Simulation summary

monoclinic HfO2 (#14), pair made of an O vacancy and Nb incorporated on the Hf sublattice, 3-fold Hf-coordinated O site, mean distance 2.08 Å, total magnetic moment 1 μB for q = +2 and 0 μB for q = +1 by DD-r2SCAN (remark: a lower electronic state was found; the host also self-traps holes; such values missed their lab check) => vertical emission energy for recombination of a valence band hole with the defect in charge state +1 2.98 eV, vertical photoionization energy for hole emission from charge state +2 5.09 eV